Calculated properties

normal spinel Mg<sub>2</sub>TiO<sub>4</sub> [#227], ion: H, by: interstitial, directions: 1 | a learned potential (on structures that it relaxed and DFT didn't) | migration barrier for interstitial H along the easiest path, by a learned potential 0.22 eV
rutile TiO<sub>2</sub> [#136], ion: H, by: interstitial, directions: 1 | a learned potential (on structures that it relaxed and DFT didn't) | migration barrier for interstitial H along the easiest path, by a learned potential 0.78 eV
pyrochlore La2Hf2O7 [Fd-3m], ion: H, by: interstitial, directions: 1 | a learned potential (on structures that it relaxed and DFT didn't) | migration barrier for interstitial H along the easiest path, by a learned potential 0.50 eV
NaGeTaO<sub>5</sub> [#15], ion: H, by: interstitial, directions: 1 | a learned potential (on structures that it relaxed and DFT didn't) | migration barrier for interstitial H along the easiest path, by a learned potential 0.90 eV
Fe2O3 [C2/m], ion: H, by: interstitial, directions: 1 | a learned potential (on structures that it relaxed and DFT didn't) | migration barrier for interstitial H along the easiest path, by a learned potential 0.49 eV
Lu2Zr11C12 [P-3], ion: H, by: interstitial, directions: 1 | a learned potential (on structures that it relaxed and DFT didn't) | migration barrier for interstitial H along the easiest path, by a learned potential 2.39 eV